DFT results

With sX-LDA, we obtain for Al$_4$N$_2$AsSb (Pmm2, no. 25) (under biaxial strain of +2% in the (100) plane) a density of states within about 0.2 eV of the Fermi level of 0.170 states/eV per atom.

Calculations on La$_2$Pt$_2$Pd$_2$P$_3$ (I$\bar{4}$m2, no. 119) with HSE06 hybrid DFT yield a density of states within about 0.2 eV of the Fermi level of 0.189 states/eV per atom.

Calculations on AgAl2Se4 (P-42m) (on the lattice of AgAl2Te4) with AM05 yield a density of states within about 0.2 eV of the Fermi level of 0.873 states/eV per atom.

With r2SCAN meta-GGA, we obtain for V$_4$AlB$_5$ (Amm2, no. 38) (at a pressure of 1.5 GPa) a density of states within about 0.2 eV of the Fermi level of 0.444 states/eV per atom.